DFT results

[hybrid DFT (HSE06)] SrSn3Te4 [R-3m]: calculated min. direct gap = 0.77 eV
[Meep, on r²SCAN] Fe₅Ir₃ [Cmmm]: ER of the wire-grid polarizer (WGP) at 365 nm = 39.1 dB, WGP transmittance at 365 nm = 65 %